Simulation summary

ordered AlP0.5Sb0.5 in Pmc21, #26 by DFT-HSE06 -> calculated min. direct gap 1.462 eV